Computed values

Sr2ZnO3 in P-3m1, at the lattice parameters of Ca2ZnO3 by HSE06 hybrid DFT -> calculated band gap 4.86 eV
W2V2S5Te3 in P3m1, on the lattice of W2Mo2S5Te3 by r²SCAN+D3(BJ) -> net magnetic moment 0.16 μB/atom
CdMnTe2 in Cm, (001) biaxial strain, ε = +1% by DFT (PBEsol) -> net magnetic moment 0.00 μB/atom
barium platinate in P6_3/mmc by PBEsol+U -> mean electron effective mass 0.88 m_e
ZnHgSSe in P3m1, (10-10) biaxial strain, ε = -4.5% by DFT (PBEsol) -> lattice constant c 6.384 Å, density 6.845 g/cm³, mean distance to the nearest neighbour 2.373 Å, shortest distance from Hg to its first shell of neighbours 2.502 Å, longest distance from Hg to its first shell of neighbours 2.591 Å, strain normal to the (10-10) plane 5.019 %
Ga7AlTe8 in P3m1 by r²SCAN+D3(BJ) -> elastic constant C33 27.80 GPa, elastic constant C44 8.59 GPa, Poisson's ratio (Hill average) 0.231
MgCu2SiTe4 in I-42m by r2SCAN meta-GGA -> hole mass (harmonic mean over directions) 0.295 m_e
Sr2CoBiO6 in I4/m by DFT (PBEsol) -> net magnetic moment 0.14 μB/atom
OsHBr2Cl4 in C2/m, (100) biaxial strain, ε = -1% by rev-vdW-DF2 -> net magnetic moment 0.38 μB/atom
Nb5CN4 in R-3m, at a pressure of 1.5 GPa by DFT (PBEsol) -> volume 10.6 Å³/atom
Ba2SrFeO6 in I4/m by PBEsol+DMFT -> calculated band gap 0.00 eV
Sc4ZrNi5 in P4/mmm, +3% [001]/[100] shear strain by DFT (PBEsol) -> density of states within about 0.2 eV of the Fermi level 0.811 states/eV per atom, energy relative to the unstrained cell 2.249 meV/atom, shear stress 1.532 GPa
Cu4AgAl5 in P4/mmm, -2.4% uniaxial strain along [110] by r2SCAN meta-GGA -> calculated band gap 0.00 eV
TaIrCo2 in Amm2 by r2SCAN meta-GGA -> density of states within about 0.2 eV of the Fermi level 0.728 states/eV per atom
CdZnTe2 in Pna2_1 by PET-MAD-S 1.6 (machine-learned potential) -> formation energy -0.58 eV/atom
MoPd12 in Im-3 by DFT (PBEsol) -> density of states within about 0.4 eV of the Fermi level 1.165 states/eV per atom, shear modulus (Hill average) 57.22 GPa, Young's modulus (Hill average) 156.1 GPa, elastic constant C11 284.5 GPa, elastic constant C12 144.4 GPa, elastic constant C44 49.96 GPa